Calculated properties

At the PBEsol level, CoCdO3 (P4/mmm, #123) shows a magnetization M of 0.5 μB per atom.

At the PBE+U level, Cs2CoF4 (I4/mmm) shows a magnetization M of 0.4 μB per atom.

Measurements on FeCo (Pm-3m) find a saturation moment per atom of 2.5 μB (ordered CsCl type, 298 K, atomically ordered, approximate value). At the LDA level, B2 FeCo shows a magnetization M of 2.2 μB per atom.

According to r2SCAN+rVV10, ReMo3S4Se4 (P3m1, #156) (-0.75% biaxial strain in the (0001) plane) has a magnetization M of 0.1 μB per atom.

At the PBE+U level, CrHg2O3 (C2/c, #15) shows a magnetization M of 0.0 μB per atom.

At the r2SCAN+rVV10 level, Al2NiCo (P4/mmm, #123) (+3% biaxial strain in the (001) plane) shows a magnetization M of 0.2 μB per atom.

At the PBEsol level, Cd2Re2O7 (Fd-3m) shows a magnetization M of 0.1 μB per atom.

At the HSEsol level, VHf2N3 (Immm, #71) (spins ferromagnetic) shows a magnetization M of 0.4 μB per atom.

According to PBE+U, GaCu3Mn3O8 (C2/m, #12) has a magnetization M of 0.2 μB per atom.

At the PBE+U level, ZnSbCoO4 (P4_322, #95) shows a magnetization M of 0.4 μB per atom.

At the LDA level, MoMnO4 (Cmmm, #65) (+1% biaxial strain in the (010) plane) shows a magnetization M of 0.4 μB per atom.

According to PBE, Cr2O3 (R-3c) (+1% biaxial strain in the (11-20) plane) has a magnetization M of 0.0 μB per atom.

According to PBE+D3(BJ), SnVSe4 (P-3m1, #164) (spins alternating (10-10) planes) has a magnetization M of 0.0 μB per atom.

According to PBEsol, NiNd2O4 (I4/mmm, #139) has a magnetization M of 0.8 μB per atom.

According to revPBE, Cu2MnSiTe4 (I-42m) (at 4 GPa) has a magnetization M of 0.6 μB per atom.

According to LDA, SnMnIn2Te4 (I-42m, #121) has a magnetization M of 0.0 μB per atom.

In experiments on BiFeO3 (perovskite), the saturation moment per atom is 0.01 μB (in a saturating field, 5 K, weak ferromagnetism of canted antiferromagnet, epitaxial film, SQUID magnetometry). According to PBE, rhombohedral BiFeO3 (R3c) (at 5 GPa) has a magnetization M of 0.0 μB per atom.

According to r2SCAN, Mn2LiK3F8 (P-3m1, #164) has a magnetization M of 0.7 μB per atom.

According to LDA, FeTiO3 (R3c, #161) (remark: not the ground state) has a magnetization M of 0.8 μB per atom.

According to r2SCAN, Ba2VRuO6 (P4/mmm) (remark: doubtful) has a magnetization M of 0.2 μB per atom.

According to r2SCAN, Mn2PtNi5 (P4/mmm) has a magnetization M of 1.4 μB per atom.

When Ni (Fm-3m) is measured, the saturation moment per atom is 0.604 μB (fcc, 0 K). According to PBE, face-centered cubic Ni has a magnetization M of 0.6 μB per atom.

According to PBE, Sn4Ga5Co2La3 (Immm, #71) has a magnetization M of 0.0 μB per atom.

At the r2SCAN level, Tl3Mn2F7 (I4/mmm) shows a magnetization M of 0.0 μB per atom.

According to PBE+U, CoNaCsO2 (Cccm, #66) has a magnetization M of 0.0 μB per atom.

At the WC level, Fe3Au (Pm-3m) shows a magnetization M of 2.0 μB per atom.

At the PBE level, Co7Cu3 (P3m1) (on the lattice of Co7Pd3) shows a magnetization M of 1.2 μB per atom.

According to PBE, NaCr4Bi12 (Immm) has a magnetization M of 0.0 μB per atom.

According to PBE, CuRuLa2Sb4 (P-4m2, #115) (-0.5% biaxial strain in the (100) plane) has a magnetization M of 0.0 μB per atom.

According to r2SCAN, V4MnK2O13 (I4mm, #107) has a magnetization M of 0.1 μB per atom.

At the PBEsol level, CrCuS2 (R3m, #160) (+3% biaxial strain in the (0001) plane) shows a magnetization M of 0.8 μB per atom.

At the revPBE level, MnCoSe (F-43m) shows a magnetization M of 1.3 μB per atom.